Calculated properties

Cr substituting for Ga in Ga2Se2Te (I41md) (1 in 16) was studied in HSE, where its calculated widest gap near the Fermi level equals 1.201 eV, its calculated gap between filled and empty levels equals 1.201 eV, its net spin moment of the cell equals 3 μB and its largest spin moment on one atom equals 3.224 μB.
BiTi2Hf (P2_1/m, monoclinic) was studied in PET-MAD-S 1.6 (machine-learned potential), where its volume equals 20.6 Å³/atom.
A (100) slab of Ta2ZrHfSi2 (I4mm, tetragonal) (9.5 Å thick film) was studied in r²SCAN, where its density of states within about 0.2 eV of the Fermi level equals 0.787 states/eV per atom.
Within r2SCAN+SOC, a neutral Rh vacancy (11-fold site) in Rh2Ta (P6_3/mmc, hexagonal) (in the rhodium-rich limit, using a cell of 36 atoms) (remark: doubtful: it includes the strain energy of another functional's geometry) is found to have a formation energy of 1.31 eV.
The (100) surface of CaRhCoP2 (I-4m2) (5.8 Å film) was studied in optPBE-vdW (remark: doubtful: it includes the strain energy of another functional's geometry), where its surface energy equals 1.28 J/m2.
Within HSE, Al6PAs5 (P-4m2) is found to have a calculated widest gap near the Fermi level of 2.047 eV and a calculated gap between filled and empty levels of 2.047 eV.
Within BLYP, NiPdPt2Fe6 (P4mm, tetragonal) is found to have a density of states within about 0.4 eV of the Fermi level of 0.960 states/eV per atom, a spin polarisation near the Fermi level of -53.41 % and a largest spin moment on one atom of 2.968 μB.
Within r2SCAN+D3(BJ), YLaSi2 (Amm2, orthorhombic) is found to have a density of states within about 0.4 eV of the Fermi level of 0.604 states/eV per atom and an energy of mixing from LaSi and YSi in the Cmcm structure of 41.85 meV/atom.